DFT results

crystal	system	functional	remark	¹⁷O quadrupole coupling constant (C_Q) [MHz]	EFG asymmetry parameter η
non-crystalline InGaZnO4	O atom (bonded to 1 In, 1 Ga and 2 Zn; 2.80 Å from the defect) at an O vacancy holding two H (charge +2; as one H on metal and a hydroxyl; the missing O was bonded to 3 In and 1 Zn; nearest metals In at 2.0 Å, In at 2.3 Å, In at 2.4 Å, Zn at 2.4 Å and Zn at 3.0 Å)	DFT (r2SCAN)	such values missed their lab check; a learned potential made the glass	3.24	0.62